crystal & case & method & remark & infrared intensity (per cell, field normal to the surface) [km/mol] \\
\hline
otherwise hydrogen-covered silicon (110) face & band of the Si-H stretch of SiH bonded to three Si (one mode per cell) at the reacting site after the step SiH3* → SiH* + H2(g) (at two bonded surface atoms (Si-SiH3 and Si-H)), slab model with a cell area of 1.3 nm² & r2SCAN+rVV10 & not checked against measurements; this method's intensities are noisy on Si and Ge, and weak ones by twofold or more; the product may have lower forms & 5.7 \\
amorphous SiO2 with 4.1 OH per nm² & band of the bend of OH bonded to Si (the highest in wavenumber of 3 such; one mode per cell) at the reacting site after the step O-H* + SiH3(NiPr2) → O-SiH3* + HNiPr2, 1.5 nm² cell & rev-vdW-DF2 & not checked against measurements; one small patch, and a learned potential made the glass; the product may have lower forms & 22 \\